First-principles data

At the rVV10 level, a freestanding sheet of Ti$_2$CTe$_2$ (I4/mmm, no. 139) (1-layer slab) shows an electronic density of states near the Fermi level (within about 0.2 eV) of 1.041 states/eV per atom.

At the PBEsol level, the (010) surface of NbWO4 (Cmmm) (10.5 Å film) shows an electronic density of states near the Fermi level (within about 0.2 eV) of 0.477 states/eV per atom.

At the r2SCAN level, the ThGe$_2$(001) surface (Cmcm, no. 63) (4.0 Å thin film) (remark: doubtful) shows an electronic density of states near the Fermi level (within about 0.2 eV) of 0.510 states/eV per atom.

At the r2SCAN level, the (0001) surface of C40 NbSi2 (P6422) (4.4 Å film) shows an electronic density of states near the Fermi level (within about 0.2 eV) of 0.502 states/eV per atom.

At the PBEsol level, the (110) surface of Au (Im-3m) (9.2 Å film) shows an electronic density of states near the Fermi level (within about 0.2 eV) of 0.310 states/eV per atom.

At the WC level, the (110) surface of TiNbC2 (P4/mmm) (11.0 Å film) shows an electronic density of states near the Fermi level (within about 0.2 eV) of 0.345 states/eV per atom.

According to LDA, TiMoN$_2$ (P$\bar{6}$m2, no. 187) has an electronic density of states near the Fermi level (within about 0.2 eV) of 0.350 states/eV per atom and a mean Fermi velocity ⟨v$_F$⟩ of 2.082 10⁵ m/s.

According to PBE, the (10-10) surface of Hf2S (P63/mmc) (11.6 Å film) has an electronic density of states near the Fermi level (within about 0.2 eV) of 0.708 states/eV per atom.